r2SCAN+rVV10 predicts that the reaction (O)2AlCl* + H2O → (O)2Al(OH)* + HCl (co-reactant's ligand exchange; following O-H* + AlCl3 → O-AlCl2* + HCl and then O-H* + O-AlCl2* → (O)2AlCl* + HCl; the grafted Al is bonded to two O and one OH of the surface) on amorphous SiO2 surface with 4.1 OH groups per square nanometer (1.45 nm² surface cell) (remark: includes a rearrangement of the surface; one patch of a glass that a learned potential made) has a ZPE correction to the pre-reaction adsorption energy of 0.13 eV. r2SCAN+rVV10 predicts that the etch step (*Ge)2GeF2 + HCl(g) → (*Ge)GeClF2 + *GeH (HCl breaking the Ge-Ge back bond; once the site has reacted with 1 F2) on Ge(111), with one F on each top Ge atom (1.25 nm² cell) (remark: an adsorbed atom starts beneath the surface) has a ZPE correction to the adsorption energy before reaction of 0.05 eV.